Calculations on RbMo2SbO8 in P2/c, #13 with r²SCAN yield an E_f of -2.00 eV atom⁻¹.
With r2SCAN+rVV10, we obtain for CsCdSbSe3 in Cc, #9 an E_f of -0.79 eV atom⁻¹.
With r2SCAN+rVV10, we obtain for RbBa4Bi3O in I4/mcm an E_f of -1.48 eV atom⁻¹.
Calculations on NaSr2BiS4 in Cmmm, #65 with r²SCAN yield an E_f of -1.68 eV atom⁻¹.
With r2SCAN+rVV10, we obtain for γ-cuprous iodide an E_f of -0.17 eV atom⁻¹. Measurements on it find a formation enthalpy of -16.4 kcal/mol (298 K).
Calculations on NaAlBr4 (sodium aluminum bromide) in P212121, #19 with r2SCAN+rVV10 yield an E_f of -1.46 eV atom⁻¹.
Calculations on Li3MgN in P-3m1, #164 with r²SCAN yield an E_f of -0.36 eV atom⁻¹.
Calculations on CsClF2 in Pnma, #62 with HSE06 yield an E_f of -1.69 eV atom⁻¹.
Calculations on LuRu3C in Pm-3m with r²SCAN yield an E_f of -0.28 eV atom⁻¹.
With PBE, we obtain for SrPd3B in Pm-3m, #221 an E_f of -0.46 eV atom⁻¹.
With rev-vdW-DF2, we obtain for ThIrBeSi2 in I4mm, #107 an E_f of -0.72 eV atom⁻¹.
With r²SCAN, we obtain for ScCuSn in F-43m, #216 an E_f of -0.61 eV atom⁻¹.
With r²SCAN, we obtain for KLaF4 (potassium lanthanum tetrafluoride) in I41/amd, #141 an E_f of -4.00 eV atom⁻¹.
Calculations on TlSe-type In0.5Ga0.5Te with r2SCAN+rVV10 yield an E_f of -0.35 eV atom⁻¹.
Calculations on LaCuGeTe3 in Cmcm, #63 with r2SCAN+rVV10 yield an E_f of -0.78 eV atom⁻¹.
Calculations on CdInBr3 in Pm-3m, #221 with r²SCAN yield an E_f of -0.86 eV atom⁻¹.
With r²SCAN, we obtain for Ca3GaN3 in Cm an E_f of -0.91 eV atom⁻¹.
Calculations on Na5HfNb3O12 in P3, #143 with r²SCAN yield an E_f of -2.72 eV atom⁻¹.
Calculations on K7TaAs4 in Pmn21, #31 with r2SCAN+rVV10 yield an E_f of -0.63 eV atom⁻¹.
Calculations on Ba4Nb2O9 in P63/m, #176 with r2SCAN+rVV10 yield an E_f of -3.20 eV atom⁻¹.
With r²SCAN, we obtain for PbBiO2Br (lead bismuth oxybromide) in P4/mmm, #123 an E_f of -1.32 eV atom⁻¹.
With r²SCAN, we obtain for KMg(SO4)F in P63, #173 an E_f of -2.29 eV atom⁻¹.
Calculations on Cr3Si-type Mo3Pt with r²SCAN yield an E_f of -0.10 eV atom⁻¹.
Calculations on BaHfSeS2 in Pnma, #62 with r²SCAN yield an E_f of -2.06 eV atom⁻¹.
With rev-vdW-DF2, we obtain for KP4O6Cl in P6/mmm, #191 an E_f of -1.70 eV atom⁻¹.
Calculations on Hf2SnB2 in P63/mmc, #194 with r²SCAN yield an E_f of -0.80 eV atom⁻¹.
With r²SCAN, we obtain for SnTa2O6 in C2/c an E_f of -2.75 eV atom⁻¹.
With r2SCAN+D4, we obtain for GaSe (gallium(II) selenide) in P-3m1, #164 an E_f of -0.68 eV atom⁻¹. In experiments on GaSe (phase not stated), the formation enthalpy is -161.2 kJ/mol.
Calculations on Nb3SBr7 in P3m1 with r2SCAN+rVV10 yield an E_f of -1.20 eV atom⁻¹.
Calculations on BaRh3Zn2 in P6/mmm with r²SCAN yield an E_f of -0.35 eV atom⁻¹.
Calculations on ordered Ba0.5Sr0.5O in I41/amd, #141 with HSE06 yield an E_f of -2.63 eV atom⁻¹.
Calculations on TiO(OH)2 in Imm2 with r2SCAN+rVV10 yield an E_f of -2.12 eV atom⁻¹.